Computed values

r²SCAN gives a-Al2O3 covered by Fe3W (remark: a learned potential made the glass) a vacuum WF of the gate electrode with the dielectric removed of 4.109 eV and an unrelaxed work of separation of 2.012 J/m^2.
r²SCAN gives SrGe on ZnO(000-1) an interfacial energy of -0.25 J/m^2.
r2SCAN+rVV10 predicts that KO (111)/ZnPtF6 (01-12) has a work of separation (WoS) of 1.08 J/m^2, a d_min (film–substrate) of 2.39 angstrom and a potential step due to the interface dipole of -4.69 eV.
r2SCAN+rVV10 gives TiB (001)/PbBr2 (101) (remark: this method failed a lab check: work of separation) a work of separation (WoS) of 1.68 J/m^2.